Calculated properties

At the transition-state theory on HSE06-D3(BJ)//r2SCAN+rVV10 level, the reaction SiF4(g) → SiF3* + F* (dissociative adsorption; SiF3 goes to the Ge rest atom and F to the Ge adatom) at an adatom and the nearest rest atom (bare Ge and bare Ge) on clean Ge(111)-2×2 with adatoms (1.66 nm² cell) (remark: r2SCAN+rVV10 missed its lab check on barriers; a higher saddle may lie on the way) shows a log10 of the number of barrier crossings per second per free site from the gas at 1 Torr, 300 °C of -1.8, a log10 of the number of barrier crossings per second per free site from the gas at 1 Torr, 400 °C of -1.2, a log10 of the number of barrier crossings per second per free site from the gas at 1 Torr, 500 °C of -0.8, a log10 of the surface reaction rate constant in s⁻¹, starting from the adsorbed state, at 300 °C of 5.7, a log10 of the surface reaction rate constant in s⁻¹, starting from the adsorbed state, at 400 °C of 6.5 and a log10 of the surface reaction rate constant in s⁻¹, starting from the adsorbed state, at 500 °C of 7.2.